{"compound": "GaInNAs", "space_group": "R3m, no. 160", "system": "(112̄0)-oriented surface, film thickness 5.4 Å", "method": "DFT (r2SCAN)", "surface energy per unit area [J m-2]": 0.2}
{"compound": "KCsSe", "space_group": "F4̄3m, no. 216", "system": "(110)-oriented surface, film thickness 8.5 Å", "method": "revTPSS", "remark": "doubtful: it includes the strain energy of another functional's geometry", "surface energy per unit area [J m-2]": 0.2}
{"compound": "hexagonal SnNi₃", "system": "(0001)-oriented surface, film thickness 8.4 Å", "method": "DFT (PBEsol)", "surface energy per unit area [J m-2]": 1.7}
{"compound": "c-boron nitride", "system": "(110)-oriented surface, film thickness 3.8 Å", "method": "DFT (PBEsol)", "surface energy per unit area [J m-2]": 3.4}